Calculated properties

## Sn₄Au₃Rb (P4/mmm), (1 1 3) surface plane
r²SCAN results
surface energy: 0.4 J/m²

## Ti₂ZrC (Cmmm)
r²SCAN results
volume: 16 Å³ per atom

## CaGaGeH (P3m1)
HSE06 with spin-orbit coupling where it matters, over all directions results
mean electron mass: 0.27 electron masses

## Ge₃Te₄ (C2/m)
HSEsol results
calculated band gap: 0.0 eV

## L21 AlCrFe₂, (1 1 0) surface plane
r²SCAN results
surface energy: 2.2 J/m²

## Na₂SiO₃ (Cmc2₁)
r2SCAN+rVV10 results
density: 2.68 g/cm³
energy above competing phases: -47 meV/atom
cohesive energy: 5.19 eV/atom
measured: density 2.61 g/cm³ (298 K)

## Mn₂NdSi₂ (I4/mmm)
r²SCAN results
bulk modulus: 91 GPa

## SbN₃Cl₄ (P2₁/c), (1 0 -6) surface plane
r2SCAN+rVV10 results
remark: perhaps lowered by a distortion
surface energy: 0.1 J/m²